{"formula": "Zr2Br7Cl", "sg": "P1, no. 1", "xc": "LDA", "volume [Å³/atom]": 29}
{"formula": "(100)-oriented MgCd2Zn3O6 surface", "sg": "C2, no. 5", "case": "5.1 Å thick film", "xc": "PBE", "electron affinity [eV]": 4.2}
{"formula": "Pb2SnSe3", "sg": "I4/mmm", "case": "(100) surface, 6.4 Å film", "xc": "optB86b-vdW", "remark": "doubtful: it includes the strain energy of another functional's geometry", "surface energy [J/m2]": 0.6}
{"formula": "BaSrF2ClI", "sg": "Pm, no. 6", "case": "Te incorporated on the Cl sublattice (TeCl) (9-fold site), Te doping level: 25%", "xc": "PBEsol", "lattice constant a [Å]": 8.138, "lattice constant b [Å]": 4.301, "lattice constant c [Å]": 8.621, "mean distance from the doped site to its 9 nearest neighbours [Å]": 3.435, "change in volume per atom [%]": 3.217}
{"formula": "ZrMoSe4", "sg": "Cm, no. 8", "xc": "PBE+D3(BJ)", "mean spacing of the layers [Å]": 6.184}
{"formula": "GeSi3O8", "sg": "C2, no. 5", "case": "B incorporated on the Si sublattice (BSi) (site 2 of 2), site fraction 1/6", "xc": "PBE", "calculated widest gap near the Fermi level [eV]": 4.486, "calculated gap between filled and empty levels [eV]": 0.168}
{"formula": "ZrSnSe4", "sg": "C2/m, no. 12", "xc": "r2SCAN+rVV10", "density of states within about 0.2 eV of the Fermi level [states/eV per atom]": 0.181}
{"formula": "WGeSi", "sg": "Fmm2, no. 42", "case": "neutral antisite Ge on the Si sublattice (GeSi) (next to 3 Ge, 2 Si and 5 W), simulation box of 27 atoms", "xc": "PBE", "density of states within about 0.4 eV of the Fermi level [states/eV per atom]": 0.215}